Task: estimate the DFT (PBE) result for GeSSn4Te4 (R3m, no. 160) (+3% biaxial strain in the (11-20) plane, other dimensions held) (remark: doubtful).
Answer: direction-averaged hole mass mh (harmonic mean) 0.130 m_e

Task: estimate the revTPSS result for ordered W0.5Mo0.5 (I41/amd, no. 141) (remark: doubtful: it includes the strain energy of another functional's geometry).
Answer: formation energy 0.01 eV per atom

Task: estimate the SevenNet-l3i5 (machine-learned potential) result for Y5LuTa2O14 (C2/m).
Answer: wavenumber of the lowest-lying optical phonon at the Brillouin zone centre (negative if imaginary) -101.7 cm⁻¹

Q: What does HSE06@PBE give for O6TeW (P4/mmm, no. 123)?
A: The calculated band gap is 2.15 eV.